First-principles data

| Formula | Space group | Case | Theory | Remark | Static relative permittivity | experiment |
|---|---|---|---|---|---|---|
| LaBiO2S | P3m1 | - | DFT-PBEsol | - | 30.8 | - |
| CdIn2SiO6 | R3 | +2.25% biaxial strain in the (0001) plane | DFT (r2SCAN) | - | 15.1 | - |
| CuNbO3 | C2/m | +3% biaxial strain in the (100) plane, other dimensions held | DFT (r2SCAN) | doubtful | 18.3 | - |
| AgAlS4Si | I-4, #82 | +1% biaxial strain in the (001) plane | DFT-PBEsol | - | 8.1 | - |
| AgCsMgTe2 | I-4m2, #119 | +3% uniaxial strain along [100] | DFT-PBEsol | - | 11.0 | - |
| Al2O8PSb | Cmmm, #65 | - | DFT (r2SCAN) | - | 11.6 | - |
| rhombohedral perovskite GaLaO3 | - | +1.2% uniaxial strain along [1-100] | DFT-PBEsol | - | 34.3 | unstrained GaLaO3 (phase not stated): static permittivity = 26 (single crystal, at 500 GHz) |
| CsIO6Pb | P312, #149 | at 5 GPa | DFT (r2SCAN) | - | 7.7 | - |
| ordered Sr0.75Ca0.25Br2 | I4/mmm, #139 | - | DFT-PBEsol | - | 9.3 | - |
| IrBiS | Pca21 | - | DFT-PBEsol | doubtful | 29.9 | - |
| MgO6Sc2Sn | R3, #146 | - | DFT (r2SCAN) | - | 14.0 | - |
| MgGa2SnN4 | I-42m | - | DFT-PBEsol | doubtful | 10.9 | - |